DFT results

compound, symmetry, system, theory, remark, result
corundum (Al2O3), -, "complex formed by Al-site Zr and Al-site La (Zr(Al)–La(Al)), charge 0, spin 1/2, about C3 symmetry, nucleus: O with 2 Al at 1.83 Å, 1 Zr at 2.13 Å and 1 La at 2.48 Å, 2.13 Å from the atom with the most spin, mean of 3 alike", r2SCAN on HSE06 geometries, -, quadrupole coupling eQVzz/h of ¹⁷O -3.53 MHz; net spin on the atom (in its Voronoi cell) 0.044 electrons
MgO, "Fm-3m, cubic", "complex formed by Mg-site Ti and O-site F (Ti(Mg)–F(O)), charge +1, spin 1, about C4v symmetry, nucleus: O with 6 Mg at 2.09 to 2.10 Å, 4.69 Å from the atom with the most spin, mean of 4 alike", r2SCAN on HSE06 geometries, -, quadrupole coupling eQVzz/h of ¹⁷O -0.03 MHz; net spin on the atom (in its Voronoi cell) 0.001 electrons
baddeleyite (ZrO2), -, "complex formed by Zr-site Ta and Zr-site Al (Ta(Zr)–Al(Zr)), charge +1, spin 1/2, about C1 symmetry, nucleus: O with 3 Zr at 2.04 to 2.19 Å, 2.78 Å from the atom with the most spin", r2SCAN on HSE06 geometries, "a lower, rearranged state exists", quadrupole coupling eQVzz/h of ¹⁷O 1.08 MHz; net spin on the atom (in its Voronoi cell) 0.052 electrons
monoclinic hafnium(IV) oxide, "P2_1/c, monoclinic", "technetium incorporated on the hafnium sublattice, charge +1, spin 1, about C1 symmetry, nucleus: O with 1 Tc at 2.08 Å and 3 Hf at 2.19 to 2.29 Å, 2.08 Å from the atom with the most spin", r2SCAN on HSE06 geometries, -, quadrupole coupling eQVzz/h of ¹⁷O -3.75 MHz; net spin on the atom (in its Voronoi cell) 0.054 electrons
HfSiO4, I41/amd, "F on O's site next to a vacancy of O, charge -2, spin 1/2, about Cs symmetry, nucleus: O with 1 Si at 1.75 Å and 2 Hf at 2.08 to 2.20 Å, 3.91 Å from the atom with the most spin, mean of 2 alike", PBEsol on HSE06 geometries, "the sign means little, as η is near 1", quadrupole coupling eQVzz/h of ¹⁷O -2.81 MHz
monoclinic Ga2O3, -, "Ga-site Hg (Hg(Ga)), charge 0, spin 1/2, on the Ga site with 6 O at a mean 2.00 Å, about C1 symmetry, nucleus: O with 2 Ga at 1.82 Å and 1 Hg at 2.10 Å, 2.1 Å from the atom with the most spin", r2SCAN on HSE06 geometries, -, quadrupole coupling eQVzz/h of ¹⁷O 8.02 MHz; net spin on the atom (in its Voronoi cell) 0.135 electrons
cubic Y2O3, Ia-3, "Zr on Y's site next to Zr on Y's site, charge -1, spin 1/2, on the Y site with 6 O at a mean 2.28 Å and the Y site with 6 O at a mean 2.28 Å, about C1 symmetry, nucleus: O with 2 Zr at 2.16 to 2.33 Å and 2 Y at 2.27 to 2.30 Å, 2.16 Å from the atom with the most spin", r2SCAN on HSE06 geometries, -, quadrupole coupling eQVzz/h of ¹⁷O -0.86 MHz; net spin on the atom (in its Voronoi cell) 0.053 electrons
cassiterite (SnO2), -, "complex formed by Sn-site Sb and O-site N (Sb(Sn)–N(O)), charge +1, spin 1/2, about Cs symmetry, nucleus: O with 3 Sn at 2.06 to 2.08 Å, 2.94 Å from the atom with the most spin, mean of 2 alike", r2SCAN on HSE06 geometries, -, quadrupole coupling eQVzz/h of ¹⁷O 6.28 MHz; net spin on the atom (in its Voronoi cell) 0.014 electrons
HfZrO4, Pc, "Si on Hf's site next to interstitial H, polar orthorhombic phase, Hf and Zr in alternate (001) planes, charge 0, spin 1/2, about C1 symmetry, nucleus: O with 1 H at 1.00 Å, 2 Zr at 2.17 to 2.29 Å and 1 Hf at 2.22 Å, 2.81 Å from the atom with the most spin", r2SCAN on HSE06 geometries, this charge is never the stable one, quadrupole coupling eQVzz/h of ¹⁷O -5.47 MHz; net spin on the atom (in its Voronoi cell) 0.086 electrons
hexagonal La2O3, -, "complex formed by the H interstitial and La-site Ge (H(i)–Ge(La)), charge +1, spin 1/2, about Cs symmetry, nucleus: O with 1 H at 0.98 Å and 5 La at 2.58 to 2.85 Å, 3.28 Å from the atom with the most spin", r2SCAN on HSE06 geometries, this charge is never the stable one, quadrupole coupling eQVzz/h of ¹⁷O -7.06 MHz; net spin on the atom (in its Voronoi cell) 0.021 electrons
alpha-quartz SiO2, -, "complex formed by Si-site Hf and Si-site B (Hf(Si)–B(Si)), charge 0, spin 1/2, about C1 symmetry, nucleus: O with 1 B at 1.49 Å and 1 Si at 1.65 Å, 2.09 Å from the atom with the most spin", r2SCAN on HSE06 geometries, -, quadrupole coupling eQVzz/h of ¹⁷O 7.90 MHz; net spin on the atom (in its Voronoi cell) 0.408 electrons
rutile TiO2, -, "Ti-site Ru (Ru(Ti)), charge 0, spin 1, about D2h symmetry, nucleus: O with 3 Ti at 1.91 to 1.99 Å, 5.39 Å from the atom with the most spin, mean of 4 alike", r2SCAN on HSE06 geometries, "the sign means little, as η is near 1", quadrupole coupling eQVzz/h of ¹⁷O 1.38 MHz